First-principles data

DFT-LDA gives InGa4AlSb6 in P3m1 a formation energy of -0.14 eV per atom. SCAN predicts that Cs3Au3P2 in R-3m, #166 (remark: doubtful: it includes the strain energy of another functional's geometry) has a formation energy of -0.67 eV per atom. r2SCAN meta-GGA predicts that PtCu in P4/nmm, #129 has a formation energy of -0.10 eV per atom. BEEF-vdW gives ordered RbMg0.5Cd0.5As in P-4m2, #115 a formation energy of -0.53 eV per atom. DFT (PBEsol) predicts that LiCdP in R-3m has a formation energy of -0.42 eV per atom. vdW-DF-C09 predicts that MgYAu2 in Fm-3m, #225 (remark: doubtful: it includes the strain energy of another functional's geometry) has a formation energy of -0.81 eV per atom. MACE-MPA-0 (machine-learned potential) gives Mg4HgSe2Te3 in Imm2 a formation energy of -0.88 eV per atom. MS2 predicts that Ag7Pt in Fm-3m has a formation energy of 0.00 eV per atom. WC gives RbKSe in P42/mmc, #131 (remark: doubtful: it includes the strain energy of another functional's geometry) a formation energy of -1.07 eV per atom. SevenNet-0 (machine-learned potential) predicts that Sc4HfNbCo6 in I4/mmm, #139 has a formation energy of -0.38 eV per atom. rVV10 predicts that Sn3C in R-3m (remark: doubtful: it includes the strain energy of another functional's geometry) has a formation energy of 0.54 eV per atom. r2SCAN meta-GGA gives HfZr2VN4 in Pmmm a formation energy of -1.80 eV per atom. r2SCAN+D3(BJ) predicts that Ba2AgCu in P4/mmm, #123 has a formation energy of -0.02 eV per atom. TPSS gives B2NP in R3m, #160 (remark: doubtful: it includes the strain energy of another functional's geometry) a formation energy of -0.25 eV per atom. HSE06 hybrid DFT predicts that VAu5 in P2/m, #10 has a formation energy of -0.13 eV per atom. optB86b-vdW gives Zr6In3CAs2 in Cm, #8 (remark: doubtful: it includes the strain energy of another functional's geometry) a formation energy of -0.66 eV per atom.